Crystal, Space group, System, Functional, Remark, Result
L12 MgPt3, -, -, PBEsol + SOC, -, room-temperature resistivity 19.0 μΩ-cm
monoclinic Ba6TeSe3S2, C2/m, -, r²SCAN+rVV10, -, nearest-neighbour Ba–S distance 3.22 angstrom; nearest-neighbour Ba–Se distance 3.23 angstrom; nearest-neighbour Ba–Te distance 3.39 angstrom
monoclinic Mg2ZrO4, C2/m, mobile holes (h⁺), HSE06 + SOC, -, peak τ-scaled power factor σS²/τ at 300 K 13 ×10¹⁰ W/(m K² s); peak τ-scaled power factor σS²/τ at 600 K 42 ×10¹⁰ W/(m K² s); peak τ-scaled power factor σS²/τ at 900 K 61 ×10¹⁰ W/(m K² s)
Cr2TiO8, C2/c, -, HSE06, -, electronic contribution to the dielectric constant 3.71; refractive index 1.93; optical birefringence 0.508; below-gap reflectance 0.100; electronic contribution to the polarizability 17.1 Å³ per formula unit
C15 ZrCo2, Fd-3m, -, r²SCAN, -, root-mean-square displacement of Zr along one axis at 298 K 0.088 angstrom; root-mean-square displacement of Co along one axis at 298 K 0.069 angstrom
orthorhombic SnS, Cmcm, mobile holes (h⁺), r²SCAN + SOC, "The undoped crystal's own electrons and holes change the coefficient by 10 μV/K or more up to 10¹⁹ per cm³ at 900 K, and the second set's often at heavier doping and lower temperature too. Those values hang on the gap, and on giving electrons and holes the same relaxation time. r2SCAN usually makes a gap too narrow. HSE06 gives these bands a gap of 1.31 eV", peak τ-scaled power factor σS²/τ at 300 K 9.5 ×10¹⁰ W/(m K² s); peak τ-scaled power factor σS²/τ at 600 K 22 ×10¹⁰ W/(m K² s); peak τ-scaled power factor σS²/τ at 900 K 37 ×10¹⁰ W/(m K² s)
trigonal Ge3N4, P31c, n-type conduction, HSE06 + SOC, -, Seebeck coefficient S at T = 600 K and doping concentration 1e+18 cm⁻³ -417 uV/K; Seebeck coefficient S at T = 600 K and doping concentration 1e+19 cm⁻³ -225 uV/K; Seebeck coefficient S at T = 600 K and doping concentration 1e+20 cm⁻³ -77 uV/K
orthorhombic BaAl2O4, Ama2, -, r²SCAN, signs depend on the cell's orientation, ionic contribution to the electro-optic coefficient r33 0.24 pm/V; ionic contribution to the electro-optic coefficient r51 -0.54 pm/V; ionic contribution to the electro-optic coefficient r23 -0.07 pm/V; ionic contribution to the electro-optic coefficient r13 -0.31 pm/V; ionic contribution to the electro-optic coefficient r42 0.20 pm/V
rhombohedral Zn3InAlSe6, R3, n-type conduction, HSE06 + SOC, -, Seebeck coefficient S at T = 600 K and doping concentration 1e+18 cm⁻³ -366 uV/K; Seebeck coefficient S at T = 600 K and doping concentration 1e+19 cm⁻³ -181 uV/K; Seebeck coefficient S at T = 600 K and doping concentration 1e+20 cm⁻³ -57 uV/K
orthorhombic WOF3, P2_12_12_1, -, r²SCAN+U and HSE06, -, static dielectric constant κ 8.8
monoclinic InSn(BF4)F2, C2, -, r²SCAN+rVV10, has imaginary modes; without LO-TO splitting, highest phonon wavenumber at q = 0 (without LO–TO splitting) 1087 1/cm
bulk Janus 3R-MoSeS, -, -, r²SCAN + SOC, "The undoped crystal's own electrons and holes change the coefficient by 10 μV/K or more up to 10¹⁸ per cm³ at 900 K, and the second set's often at heavier doping and lower temperature too. Those values hang on the gap, and on giving electrons and holes the same relaxation time. r2SCAN usually makes a gap too narrow. HSE06 gives these bands a gap of 1.33 eV", undoped electrical conductivity over relaxation time along the a axis at 600 K 0.0011 ×10¹⁸ per Ω m s; undoped electrical conductivity over relaxation time along the a axis at 900 K 0.043 ×10¹⁸ per Ω m s; intrinsic electrical conductivity in the c direction divided by the relaxation time at 600 K 0.00087 ×10¹⁸ per Ω m s; intrinsic electrical conductivity in the c direction divided by the relaxation time at 900 K 0.033 ×10¹⁸ per Ω m s
Ba2OTe, Cmcm, -, r²SCAN+rVV10, -, average on-site harmonic force constant for barium 75 N/m; average on-site harmonic force constant for oxygen 76 N/m; average on-site harmonic force constant for tellurium 53 N/m
In2S3, Cmc21, at 300 K, r²SCAN+rVV10, -, "a-axis lattice thermal conductivity of a single 100 nm grain 2.9 W/(m K); single-grain lattice thermal conductivity κl (b axis, 100 nm grain) 0.53 W/(m K); lattice thermal conductivity along the c axis within a single 100 nm grain 2.6 W/(m K)"
orthorhombic KNaSnF6, Pna2_1, -, r²SCAN, signs depend on the cell's orientation, r51^el -0.03 pm/V; r13^el -0.03 pm/V; r23^el 0.01 pm/V; r42^el 0.01 pm/V; r33^el -0.02 pm/V
triclinic Y2SiO4(CO3), P-1, -, r²SCAN, -, root-mean-square displacement of Y along one axis at 298 K 0.068 angstrom; root-mean-square displacement of Si along one axis at 298 K 0.060 angstrom; root-mean-square displacement of C along one axis at 298 K 0.070 angstrom; root-mean-square displacement of O along one axis at 298 K 0.083 angstrom
tetragonal Au4Al3, I4/mmm, -, r²SCAN, -, electrical resistivity along the a axis at 300 K 16 μΩ-cm; c-axis resistivity at 300 K 23 μΩ-cm
rhombohedral CsTbS2, R-3m, -, r²SCAN+rVV10, without LO-TO splitting, highest phonon wavenumber at q = 0 (without LO–TO splitting) 278 1/cm
Sr10MgRu4O20, I4/m, -, HSE06, -, electronic contribution to the dielectric constant 15.7; refractive index 3.96; optical birefringence 2.504; below-gap reflectance 0.356; electronic contribution to the polarizability 95.0 Å³ per formula unit
hexagonal La3MgAlSe7, P6_3, -, r²SCAN+rVV10 and r²SCAN, -, effective LO phonon energy ħω_LO 25 meV
monoclinic Na4Ti5O12, C2/m, n-type conduction, r²SCAN + SOC, "The electrons are so heavy that they may hop rather than move in bands, which the calculation assumes", peak τ-scaled power factor σS²/τ at 300 K 13 ×10¹⁰ W/(m K² s); peak τ-scaled power factor σS²/τ at 600 K 22 ×10¹⁰ W/(m K² s); peak τ-scaled power factor σS²/τ at 900 K 25 ×10¹⁰ W/(m K² s)
tetragonal PbZr3O8, I-42m, n-type conduction, r²SCAN + SOC, -, Seebeck coefficient S at T = 600 K and doping concentration 1e+18 cm⁻³ -585 uV/K; Seebeck coefficient S at T = 600 K and doping concentration 1e+19 cm⁻³ -388 uV/K; Seebeck coefficient S at T = 600 K and doping concentration 1e+20 cm⁻³ -202 uV/K; Seebeck coefficient S at T = 600 K and doping concentration 1e+21 cm⁻³ -78 uV/K
trigonal Ca(SCN)2·4H2O, P3_221, -, r²SCAN+rVV10, -, root-mean-square displacement of Ca along one axis at 298 K 0.133 angstrom; root-mean-square displacement of C along one axis at 298 K 0.148 angstrom; root-mean-square displacement of O along one axis at 298 K 0.159 angstrom; root-mean-square displacement of N along one axis at 298 K 0.182 angstrom; root-mean-square displacement of H along one axis at 298 K 0.216 angstrom; root-mean-square displacement of S along one axis at 298 K 0.158 angstrom
orthorhombic KAuO2, Pmmm, mobile holes (h⁺), r²SCAN + SOC, -, peak τ-scaled power factor σS²/τ at 300 K 14 ×10¹⁰ W/(m K² s); peak τ-scaled power factor σS²/τ at 600 K 38 ×10¹⁰ W/(m K² s); peak τ-scaled power factor σS²/τ at 900 K 56 ×10¹⁰ W/(m K² s)